Simulation summary

Crystal	Symmetry	Case	Theory	Remark	Result	expt.
ZrO$_{2}$	P4$_{2}$/nmc, #137	biaxial ε$_{∥}$ = -1%, (110) plane	LDA	-	calculated smallest direct gap 4.010 eV	ZrO2 (tetragonal, P42/nmc): smallest direct gap 5.87 eV (film, nanostructure, 5 nm layers in Al2O3 nanolaminate, Al2O3 absorption subtracted, optical transmission and reflection)
Os$_{2}$TiMgC$_{4}$	P4mm, #99	-	PET-OMat-S (machine-learned potential)	-	lowest optical phonon at the zone centre (negative if imaginary) -92.09 cm⁻¹	-
face-centered cubic Nb	-	-	PBE	doubtful: the cell is unstable against strain in DFT	elastic constant C11 -20.38 GPa; elastic constant C12 257.1 GPa; elastic constant C44 -57.64 GPa	-
Al$_{4}$Cu$_{2}$Ni$_{3}$Pt	P3m1, #156	biaxial ε$_{∥}$ = +1%, (10$\bar{1}$0) plane	PBEsol	-	volume 13.8 Å³ per atom	-
cubic CdO$_{2}$	-	-	PBEsol	without LO-TO splitting	top optical phonon 865 cm⁻¹	-
Ga$_{4}$Li$_{12}$SO$_{11}$	Amm2, #38	-	PBEsol	-	volume 10.7 Å³ per atom	-
CuGaPCl	R3m	+4.5% uniaxial strain along [0001], other dimensions held	PET-MAD-S 1.6 (machine-learned potential)	-	lowest optical phonon at the zone centre (negative if imaginary) 34.92 cm⁻¹	-
BiSbSe$_{3}$	-	nanosheet, biaxial strain ε$_{∥}$ = -1.2%	HSE06	-	calculated band gap 1.26 eV	-